DFT results

NiAgIr2 (P4/mmm), on the lattice of NiAgCu2; r2SCAN; net moment: 0.00 μB per atom